five-coordinate site of α-AlF3(01-12), reaction Al* + 3 F* + 2 Htfac(g) → Al vacancy + AlF(tfac)2(g) + 2 HF(g) (tfac = trifluoroacetylacetonate) at a top Al atom (originally bonded to 5 F), simulation cell with a 1.92 nm² cross-section parallel to the surface
functional: r2SCAN+rVV10
remark: this method missed its lab check on which materials etch
overall reaction energy per atom removed: 4.63 eV